Computed values

Ga3CdZn2V [#12] / DFT (LDA) / cell volume per atom: 15.9 Å³ per atom
tetragonal InKRb2F6 / evGW0@r2SCAN / calculated largest Eg near the Fermi energy: 9.788 eV / calculated gap between the highest occupied and lowest unoccupied levels: 9.788 eV
Hf5Zr2C7 [I4/mmm] / DFT-PBEsol / mean density of states in a window of roughly ±0.4 eV centred on EF: 0.151 states/eV per atom / polycrystalline shear modulus in the Voigt-Reuss-Hill approximation: 184.6 GPa / Hill-averaged Young's modulus: 442.7 GPa / second-order elastic constant C11: 484.4 GPa / second-order elastic constant C12: 145.6 GPa / second-order elastic constant C13: 105.5 GPa
ordered Ge0.5Si6.5C [#8] / optB88-vdW / mean density of states in a window of roughly ±0.4 eV centred on EF: 0.100 states/eV per atom
SnAs2Te4 [#12] / BEEF-vdW / cell volume per atom: 31.0 Å³ per atom
ZnCu2Y(100) [#62], film thickness 10.2 Å / DFT (LDA) (remark: doubtful: it includes the strain energy of another functional's geometry) / γ_surf: 1.93 J/m2
In4PdIrBa2(110) [#38], film thickness 9.8 Å / DFT-r2SCAN / γ_surf: 0.90 J/m2
Ge4C(110) [#12], film thickness 14.4 Å / BEEF-vdW (remark: doubtful: it includes the strain energy of another functional's geometry) / γ_surf: 0.81 J/m2
MoV [#227], neutral vacant Mo site (Va_Mo), 32-atom supercell / WC / mean density of states in a window of roughly ±0.4 eV centred on EF: 1.009 states/eV per atom
GeI2 [R-3m], sheet, 1 layer / DFT (LDA) / ionisation energy: 6.04 eV
SrIrGe3 [I4mm], (100) surface, 6.7 Å film / r2SCAN+SOC / workfunction: 3.89 eV
InRhZrMg [#216], substitutional Sc impurity at the Zr site (ScZr), 1 of 16 replaced / DFT-r2SCAN / length of lattice vector a: 6.601 Å / avg. dopant–NN distance (8 neighbors): 2.872 Å / relative variation of the volume per atom: 0.066 %